DFT results

r²SCAN+rVV10 gives B2H6 adsorbed on hydroxylated monoclinic HfO2(001), with 7.6 bridging OH per nm² (coverage 0.95 per nm², intact) (remark: at best metastable, as a reacted form is lower in r2SCAN+rVV10) a deformation energy of the surface of 0.02 eV, a deformation energy of the adsorbate of 0.01 eV, an interaction energy of the deformed adsorbate and surface of -0.46 eV and a nonlocal dispersion term of the adsorption energy of -0.21 eV.
r²SCAN+rVV10 predicts that NH2 adsorbed on bare Si(111), with adatoms and rest atoms (2×2) (coverage 0.65 per nm², intact) (remark: the gap nearly closes, so it's sensitive to the cell and method) has a deformation energy of the surface of 0.37 eV, a deformation energy of the adsorbate of 0.04 eV, an interaction energy of the deformed adsorbate and surface of -4.03 eV, a nonlocal dispersion term of the adsorption energy of -0.08 eV, a zero-point energy change on adsorption of 0.17 eV and a highest harmonic wavenumber of the adsorbate of 3613 cm-1.
r²SCAN+rVV10 gives WF6 adsorbed on bare α-Al2O3(1-102) (coverage 0.82 per nm², intact) (remark: partly dissociated, with a bond stretched by over 18%; a bond of the surface opens) a deformation energy of the surface of 2.55 eV, a deformation energy of the adsorbate of 5.36 eV, an interaction energy of the deformed adsorbate and surface of -11.30 eV and a nonlocal dispersion term of the adsorption energy of -0.49 eV.